Computed values

According to rev-vdW-DF2, the dissociation of Al(CH3CH(CH2)CH3)F2* into Al(CH3CH(CH2)CH3)F* and F* on Al-terminated RuAl(100) (remark: this method missed its lab check) has a transition-state energy relative to the adsorbed reactant of 1.05 eV and an E_a,app (from the gas-phase reactant) of -1.53 eV.
At the optB88-vdW//rev-vdW-DF2 level, *SiBr2N(CH3)2 → *N(CH3)2 + *SiBr2 on the Si-terminated (10-12) facet of TaSi2 (remark: the same calculation in rev-vdW-DF2 missed its lab check) shows a transition-state energy relative to the adsorbed reactant of 0.77 eV.
According to rev-vdW-DF2, CHCHCHCCHO* → CCHCHCCHO* + H* on Ir(111) (remark: this method missed its lab check) has a transition-state energy relative to the adsorbed reactant of 0.63 eV.
According to r²SCAN+rVV10//rev-vdW-DF2, the reaction CH3C(C)C(CH2)CH3* → CH3C(CH2)C(C)CH2* + H* on Ru(10-15) (remark: the same calculation in rev-vdW-DF2 missed its lab check) has a transition-state energy relative to the adsorbed reactant of 0.15 eV.
According to rev-vdW-DF2, the reaction RhCp(CO)2* → Rh(cyclo[CCHCHCHCH])(CO)2* + H* on Rh(111) precovered with 5.7 NH per nm² (1.57 nm² cell) (remark: this method missed its lab check on clean surfaces' barriers) has a transition-state energy relative to the adsorbed reactant of 1.26 eV, an E_a,app (from the gas-phase reactant) of -1.19 eV and a change in transition-state energy from the clean surface, with both energies relative to the gas of 1.45 eV.
At the optB88-vdW//rev-vdW-DF2 level, the elementary step Al(C2H5)F2* + * → Al(C2H5)F* + F* on Al3Ti(110) with Al termination (remark: the same calculation in rev-vdW-DF2 missed its lab check) shows a transition-state energy relative to the adsorbed reactant of 0.60 eV and an E_a,app (from the gas-phase reactant) of -1.35 eV.
According to optB88-vdW//rev-vdW-DF2, the dissociation of adsorbed SiF2CH3 into adsorbed CH3 and SiF2 on Si-terminated C49 TiSi2(021) (lattice parameters a < c < b) (remark: the same calculation in rev-vdW-DF2 missed its lab check) has a transition-state energy relative to the adsorbed reactant of 1.29 eV.
According to rev-vdW-DF2, the reaction Si(CH3)2(N(CH3)2)* → Si(CH3)(N(CH3)2)* + CH3* on Mo(110) (remark: this method missed its lab check) has a transition-state energy relative to the adsorbed reactant of 0.57 eV.